{"compound": "tetragonal Zr4WZn3", "space_group": "P4/mmm, No. 123", "method": "r2SCAN", "ε_2 at 0.5 eV excluding the intraband (Drude) term": 51, "ε_2 at 0.75 eV excluding the intraband (Drude) term": 36, "ε_2 at 1 eV excluding the intraband (Drude) term": 32, "ε_2 at 1.25 eV excluding the intraband (Drude) term": 31, "ε_2 at 1.5 eV excluding the intraband (Drude) term": 20, "ε_2 at 2 eV excluding the intraband (Drude) term": 21}
{"compound": "tetragonal Y2PdPt4Al3", "space_group": "P-4m2, No. 115", "method": "r2SCAN", "ε_2 at 0.5 eV excluding the intraband (Drude) term": 86, "ε_2 at 0.75 eV excluding the intraband (Drude) term": 55, "ε_2 at 1 eV excluding the intraband (Drude) term": 39, "ε_2 at 1.25 eV excluding the intraband (Drude) term": 26, "ε_2 at 1.5 eV excluding the intraband (Drude) term": 21, "ε_2 at 2 eV excluding the intraband (Drude) term": 16}
{"compound": "tetragonal CrCo2Ni9", "space_group": "P4/mmm, No. 123", "method": "r2SCAN", "ε_2 at 3 eV excluding the intraband (Drude) term": 15, "ε_2 at 5 eV excluding the intraband (Drude) term": 4.4}
{"compound": "tetragonal LiEu2H4", "space_group": "I4/mmm, No. 139", "method": "r2SCAN", "ε_2 at 0.5 eV excluding the intraband (Drude) term": 7.5, "ε_2 at 0.75 eV excluding the intraband (Drude) term": 5.9, "ε_2 at 1 eV excluding the intraband (Drude) term": 3.5, "ε_2 at 1.25 eV excluding the intraband (Drude) term": 5.6, "ε_2 at 1.5 eV excluding the intraband (Drude) term": 7.3, "ε_2 at 2 eV excluding the intraband (Drude) term": 7.3}